crystal, space group, system, theory, remark, result
Na2AlGaS4, I-4, -, PBEsol, -, lowest ω_opt(Γ) (< 0 if imaginary) 90.70 cm⁻¹; average electronic part of the relative permittivity 4.451; polarization-averaged long-wavelength refractive index 2.110; signed birefringence (n_ε − n_ω) -0.001
HgSe, P3221, "-2.25% uniaxial strain along [1-100], other dimensions held", PBEsol, -, lowest ω_opt(Γ) (< 0 if imaginary) 28.00 cm⁻¹
K3ZnF6, P-1, -, PET-MAD-S 1.6 (machine-learned potential), -, lowest ω_opt(Γ) (< 0 if imaginary) 68.01 cm⁻¹
MgLu3O, Pm-3m, +3% biaxial strain in the (111) plane, r²SCAN, -, lowest ω_opt(Γ) (< 0 if imaginary) 95.63 cm⁻¹
Ra2SrHf2O7, I4/mmm, -, PBEsol, doubtful: two programs disagree under PBEsol, lowest ω_opt(Γ) (< 0 if imaginary) -27.38 cm⁻¹
Mg2HgN2, I4/mmm, -, PET-OMat-S (machine-learned potential), -, lowest ω_opt(Γ) (< 0 if imaginary) 111.5 cm⁻¹
VNb3C2N2, P4/mmm, -, PET-OMat-S (machine-learned potential), -, lowest ω_opt(Γ) (< 0 if imaginary) -155.8 cm⁻¹
chalcopyrite AgAlS2, I-42d, +2.4% biaxial strain in the (001) plane, r²SCAN, -, lowest ω_opt(Γ) (< 0 if imaginary) 36.77 cm⁻¹; mean κ_lat (T = 300 K) 1.086 W/(m K); lattice contribution to the thermal conductivity normal to the c axis at 300 K 1.135 W/(m K); phonon thermal conductivity along the c-axis at 300 K 0.987 W/(m K); mean κ_lat of the monoisotopic crystal at T = 300 K 1.090 W/(m K)
Li2Tl2STe3, C2, -, rev-vdW-DF2, -, lowest ω_opt(Γ) (< 0 if imaginary) 37.76 cm⁻¹
CsCl-type RhAl, -, +1% uniaxial strain along [110], vdW-DF-cx, -, lowest ω_opt(Γ) (< 0 if imaginary) 283.1 cm⁻¹
Ni3Ag3O4, R-3m, -, PBEsol, doubtful, lowest ω_opt(Γ) (< 0 if imaginary) 64.03 cm⁻¹
Ba3Mg2Cu2As4, P-3m1, -, HSE06, -, lowest ω_opt(Γ) (< 0 if imaginary) 47.14 cm⁻¹
RbLi2AsBr6, R-3, -, PET-OMAD-S (machine-learned potential), -, lowest ω_opt(Γ) (< 0 if imaginary) 40.10 cm⁻¹
MgSnF6, Fm-3m, at 8 GPa, PBEsol, -, lowest ω_opt(Γ) (< 0 if imaginary) -110.8 cm⁻¹; average electronic part of the relative permittivity 1.984; polarization-averaged long-wavelength refractive index 1.408; signed birefringence (n_ε − n_ω) 0.000
KZnSO4F, C2/c, -, SevenNet-l3i5 (machine-learned potential), -, lowest ω_opt(Γ) (< 0 if imaginary) -64.75 cm⁻¹
B5Bi2As2Sb, R3m, -, MACE-MPA-0 (machine-learned potential), -, lowest ω_opt(Γ) (< 0 if imaginary) 41.93 cm⁻¹
Y4Si3Ge, Cm, -, r²SCAN, -, lowest ω_opt(Γ) (< 0 if imaginary) 113.0 cm⁻¹
Hg3AsClI2, Pm, -, PET-MAD-S 1.6 (machine-learned potential), -, lowest ω_opt(Γ) (< 0 if imaginary) 20.49 cm⁻¹
Ba5Au2O8, I4/mmm, -, r²SCAN, -, lowest ω_opt(Γ) (< 0 if imaginary) 60.65 cm⁻¹
TiMnIrNi, Pmmm, -, r²SCAN, not the ground state, lowest ω_opt(Γ) (< 0 if imaginary) 146.5 cm⁻¹
MgY2ScP, P4/mmm, -, HISS, -, lowest ω_opt(Γ) (< 0 if imaginary) 90.99 cm⁻¹
Zr2Se, P-3m1, -, SevenNet-l3i5 (machine-learned potential), -, lowest ω_opt(Γ) (< 0 if imaginary) 110.5 cm⁻¹
Mg4SnGeO8, F-43m, -, r²SCAN+D3(BJ)-ATM, -, lowest ω_opt(Γ) (< 0 if imaginary) 164.5 cm⁻¹; average electronic part of the relative permittivity 3.314; polarization-averaged long-wavelength refractive index 1.820; signed birefringence (n_ε − n_ω) 0.000
GaAlBiSb, Cc, -, r²SCAN, -, lowest ω_opt(Γ) (< 0 if imaginary) 48.65 cm⁻¹